isolated Au atom adsorbed on the basal plane of single-layer 1T-PtSe₂; r²SCAN+rVV10 (remark: may depend on the cell and k-mesh); closest Se separation at the energetically most favourable adsorption site 2.69 angstrom; h_ad at the global-minimum site (zero at the clean surface's outermost atom) 1.72 angstrom; Bader charge at the most stable site 0.00 e; adatom spin moment magnitude (Hirshfeld) at the preferred adsorption site 0.13 Bohr magnetons